First-principles data

Formula	Space group	Case	Functional	Remark	Result
LiB	P63/mmc	on the lattice of IrB	HSEsol	-	electronic DOS in a window of about ±0.2 eV centered on the Fermi energy 0.356 states/eV per atom; average Fermi velocity 6.344 10⁵ m/s
triclinic ordered Cd0.25Hg0.25Zn0.5Se0.75Te0.25	P1	-	BEEF-vdW	-	volume per atom 28.9 Å³ per atom
CsGaPH	P3m1	-	LDA	-	minimum optical phonon frequency ω_min at the Γ point (imaginary modes negative) 76.13 cm-1; mean electronic dielectric constant ε_∞ 7.470; mean long-wavelength refractive index 2.733
GeSi3	P-4m2	+1.6% uniaxial strain along [100]	r2SCAN	-	volume per atom 20.9 Å³ per atom
monoclinic TlMgInI2Br4	C2	lattice fixed to that of TlCdInI2Br4	DD-PBE0+SOC	-	calculated band gap 3.61 eV
tetragonal ordered Mg0.5Cd0.25Zn0.25Te	P-4m2	at 3 GPa	HSE06	-	calculated E_g (direct) 2.635 eV
hexagonal TaNbCN	P6_3mc	-	HSE06	-	electronic DOS in a window of about ±0.2 eV centered on the Fermi energy 0.220 states/eV per atom
tetragonal CaY2InS	P4/mmm	-	WC	-	bulk modulus B 61 GPa
A15 Mo3Al	Pm-3n	-	TM	-	electronic DOS in a window of about ±0.4 eV centered on the Fermi energy 0.436 states/eV per atom
monoclinic Sr2SnO4	P2_1/m	-	MS-B86bl	-	ΔE_f -2.14 eV atom⁻¹
tetragonal ordered Hf0.5Ti0.5Ir2Zn	P4/mmm	-	MS-B86bl	-	ΔE_f -0.70 eV atom⁻¹
tetragonal ordered Mg0.5Cd0.5S	I-42d	-	r2SCAN	without LO-TO splitting	highest Γ-point phonon frequency 350 cm-1
Sc2InYN4	P2/m	-	MS2	-	calculated E_g (direct) 1.125 eV
rhombohedral SrPt2Al	R-3m	-	PET-MAD-S 1.6 (machine-learned potential)	-	ΔE_f -1.00 eV atom⁻¹
hexagonal Ti2RhPtPb2	P-6m2	-	OFR2	-	electronic DOS in a window of about ±0.2 eV centered on the Fermi energy 0.724 states/eV per atom
trigonal MgCd2SeTe2	P3m1	-	HSE06@PBE	-	calculated E_g (direct) 1.631 eV
tetragonal LaTiCu2Ga	I-4m2	-	PBEsol	-	elastic modulus C33 116.5 GPa; elastic modulus C44 38.12 GPa; direction-averaged Drude plasma frequency 2.125 eV; free-carrier plasma energy in the ab plane 2.157 eV; product of resistivity and electron mean free path, averaged over directions 24.82 10⁻¹⁶ Ω m²; resistivity–mean free path product in the basal plane 23.70 10⁻¹⁶ Ω m²
NbTiN	P4/nmm	-	r²SCAN+SOC	-	electronic DOS in a window of about ±0.2 eV centered on the Fermi energy 0.348 states/eV per atom
tetragonal HfSc3In4	I4/mmm	-	HSE06	-	ΔE_f -0.42 eV atom⁻¹
orthorhombic Rb3TaSe2Po2	Fmm2	-	r2SCAN	-	volume per atom 42.0 Å³ per atom
SnTaS3Se	P3m1	-	rVV10	-	bulk modulus B 41 GPa
hexagonal Mg3La3Zn2Al	P-62m	-	PBEsol	-	minimum optical phonon frequency ω_min at the Γ point (imaginary modes negative) 69.28 cm-1; phonon resistivity ρ_ph perpendicular to c at T = 300 K 171.9 μΩ cm; phonon resistivity ρ_ph parallel to c at T = 300 K 84.74 μΩ cm; e-ph coupling constant 0.672; electronic mean free path ℓ at 300 K 2.644 nm
monoclinic MgWO4	C2/c	-	rVV10	-	arithmetic mean of the Voigt and Reuss shear moduli 41.81 GPa; Young's modulus (Voigt–Reuss–Hill average) 102.3 GPa; Poisson's ratio (Hill) 0.224
Ru2AgNi	P4mm	-	PBEsol	-	elastic modulus C13 174.7 GPa; elastic modulus C33 278.3 GPa; elastic modulus C44 115.7 GPa; direction-averaged Drude plasma frequency 5.795 eV; free-carrier plasma energy in the ab plane 6.367 eV; free-carrier plasma energy in the c direction 4.433 eV